## NiAgCu2In2 [P3m1], point defect Pd_Ag, 1 of 6 replaced
HSE06 results
density of states within about 0.4 eV of the Fermi level: 0.249 states/eV per atom

## MoSeTe [P-3m1], neutral point defect V_Se (site 2 of 2), 36-atom simulation cell, with respect to the elemental phases
r²SCAN+rVV10 results
defect formation energy: 3.6 eV